DFT results

Ti₂PtZn₂ (No. 139) was studied in r2SCAN, where its ε_2 at 0.5 eV excluding the intraband (Drude) term equals 40, its ε_2 at 0.75 eV excluding the intraband (Drude) term equals 37, its ε_2 at 1 eV excluding the intraband (Drude) term equals 37, its ε_2 at 1.25 eV excluding the intraband (Drude) term equals 28, its ε_2 at 1.5 eV excluding the intraband (Drude) term equals 21 and its ε_2 at 2 eV excluding the intraband (Drude) term equals 20.

Mg₂Pd₃Cu (No. 164) was studied in r2SCAN, where its ε_2 at 0.5 eV excluding the intraband (Drude) term equals 71, its ε_2 at 0.75 eV excluding the intraband (Drude) term equals 52, its ε_2 at 1 eV excluding the intraband (Drude) term equals 34, its ε_2 at 1.25 eV excluding the intraband (Drude) term equals 23, its ε_2 at 1.5 eV excluding the intraband (Drude) term equals 19 and its ε_2 at 2 eV excluding the intraband (Drude) term equals 13.

SrIn₆Sn₂ (No. 164) was studied in r2SCAN, where its ε_2 at 0.5 eV excluding the intraband (Drude) term equals 147, its ε_2 at 0.75 eV excluding the intraband (Drude) term equals 95, its ε_2 at 1 eV excluding the intraband (Drude) term equals 72, its ε_2 at 1.25 eV excluding the intraband (Drude) term equals 61, its ε_2 at 1.5 eV excluding the intraband (Drude) term equals 52 and its ε_2 at 2 eV excluding the intraband (Drude) term equals 26.

Within r2SCAN, Hf4ZrZn5 (P4/mmm) is found to have an ε_2 at 3 eV excluding the intraband (Drude) term of 14 and an ε_2 at 5 eV excluding the intraband (Drude) term of 7.1.

Within r2SCAN, Fe4Ni2GeSi (P-4m2) is found to have an ε_2 at 3 eV excluding the intraband (Drude) term of 13 and an ε_2 at 5 eV excluding the intraband (Drude) term of 8.5.

Within r2SCAN, La2Au3Al4Si (P-4m2) is found to have an ε_2 at 3 eV excluding the intraband (Drude) term of 13 and an ε_2 at 5 eV excluding the intraband (Drude) term of 8.4.

Ti₅Rh₆Pd (No. 71) was studied in r2SCAN, where its ε_2 at 3 eV excluding the intraband (Drude) term equals 30 and its ε_2 at 5 eV excluding the intraband (Drude) term equals 11.

Within r2SCAN, CaCo₂PtSi₂ (No. 74) is found to have an ε_2 at 0.5 eV excluding the intraband (Drude) term of 54, an ε_2 at 0.75 eV excluding the intraband (Drude) term of 43, an ε_2 at 1 eV excluding the intraband (Drude) term of 26, an ε_2 at 1.25 eV excluding the intraband (Drude) term of 24, an ε_2 at 1.5 eV excluding the intraband (Drude) term of 25 and an ε_2 at 2 eV excluding the intraband (Drude) term of 18.

Within r²SCAN+rVV10, BaPdSb3 (Cmcm) is found to have an ε_2 at 3 eV excluding the intraband (Drude) term of 12 and an ε_2 at 5 eV excluding the intraband (Drude) term of 7.1.

YC₂ (No. 12) was studied in r2SCAN, where its ε_2 at 0.5 eV excluding the intraband (Drude) term equals 32, its ε_2 at 0.75 eV excluding the intraband (Drude) term equals 27, its ε_2 at 1 eV excluding the intraband (Drude) term equals 19, its ε_2 at 1.25 eV excluding the intraband (Drude) term equals 15, its ε_2 at 1.5 eV excluding the intraband (Drude) term equals 12 and its ε_2 at 2 eV excluding the intraband (Drude) term equals 9.3.

Within r2SCAN, Fe₅NiRh₂ (No. 139) is found to have an ε_2 at 3 eV excluding the intraband (Drude) term of 20 and an ε_2 at 5 eV excluding the intraband (Drude) term of 6.3.

Co2Ni3 (R-3m) was studied in r2SCAN, where its ε_2 at 0.5 eV excluding the intraband (Drude) term equals 50, its ε_2 at 0.75 eV excluding the intraband (Drude) term equals 45, its ε_2 at 1 eV excluding the intraband (Drude) term equals 37, its ε_2 at 1.25 eV excluding the intraband (Drude) term equals 29, its ε_2 at 1.5 eV excluding the intraband (Drude) term equals 27 and its ε_2 at 2 eV excluding the intraband (Drude) term equals 20.